DFT results

| compound | symmetry | method | remark | result |
|---|---|---|---|---|
| NiZnTe | R3m | r2SCAN+rVV10 | - | states at the Fermi level 0.56 per eV per atom |
| Tl2Pa2Se5 | Cmce | r2SCAN+rVV10 | - | nearest neighbours (Pa–Se) 2.87 Å; nearest neighbours (Tl–Se) 3.26 Å |
| PtRh3Nb2 | Cmmm | r2SCAN | - | states at the Fermi level per eV per atom of its element (Nb 4d) 1.15; states at the Fermi level per eV per atom of its element (Rh 4d) 0.55; states at the Fermi level per eV per atom of its element (Pt 5d) 0.28 |
| Pd2Ni2TiZrHfAs4 | Pm | r2SCAN | metallic, and in good metals electrons carry most of the heat | bulk over shear modulus 2.31; longitudinal sound speed 5.09 km/s; transverse sound speed 2.67 km/s; mean sound speed 2.99 km/s; Debye temperature 348 K; minimum lattice thermal conductivity 0.89 W/(m K) |
| SnHfY | P4/nmm | r2SCAN | - | field gradient Vzz (Y) -4.41 ×10²¹ V/m²; field gradient's asymmetry (Y) 0.00; field gradient Vzz (Hf) 2.38 ×10²¹ V/m²; field gradient's asymmetry (Hf) 0.00; quadrupole coupling size (Hf) 194 MHz; highest NQR line (Hf) 41.6 MHz |
| InCoHf | P-62m | r2SCAN | - | formation energy -0.25 eV per atom |
| In2Zn2La | I4/mmm | r2SCAN | - | colour CIELAB (L*) 80; colour CIELAB (a*) 1; colour CIELAB (b*) -1; colour CIELAB (C*) 2 |
| HoNd2K3O6 | C2/m | r2SCAN | - | hole mass (at 4° from a) 2.5 m_e; hole mass (along b) 2.9 m_e; hole mass (at 4° from the normal to the ab plane) 10 m_e |
| Pd2ZrY | P4/mmm | r2SCAN | - | formation energy -0.73 eV per atom |
| C4H11NO3S | P2_1/c | HSE06 | - | calculated band gap 7.51 eV |
| ZnCu3Sr2 | Fmmm | r2SCAN | - | colour CIELAB (L*) 82; colour CIELAB (a*) -2; colour CIELAB (b*) 8; colour CIELAB (C*) 8 |
| C10H14CrN2NaO8 | C2/c | r2SCAN+rVV10 | - | net magnetic moment 0.08 μB per atom |